## rhombohedral MgY2HfO6 (R3, No. 146), sulfur-for-oxygen substitution (site 1 of 2), 1 in every 24 substituted
hybrid DFT (HSE06) results
calculated largest Eg near the Fermi energy: 5.583 eV
calculated energy separation between the highest filled and lowest empty states: 5.583 eV

## orthorhombic Rb3TaS2Se2 (Fmm2, No. 42), neutral selenium vacancy, cell size N_atoms = 32
hybrid DFT (HSE06) results
calculated largest Eg near the Fermi energy: 2.126 eV
calculated energy separation between the highest filled and lowest empty states: 1.315 eV

## orthorhombic yttrium orthoaluminate
revTPSS results
calculated largest Eg near the Fermi energy: 5.804 eV
calculated energy separation between the highest filled and lowest empty states: 5.804 eV

## monoclinic CaGa4O7 (C2/c, No. 15), vanadium-for-gallium substitution (site 2 of 2), 1 in every 8 substituted
hybrid DFT (HSE06) results
calculated largest Eg near the Fermi energy: 2.296 eV
calculated energy separation between the highest filled and lowest empty states: 2.296 eV
total spin magnetic moment of the cell: 2 Bohr magnetons
largest local spin magnetic moment μ_spin: 1.556 Bohr magnetons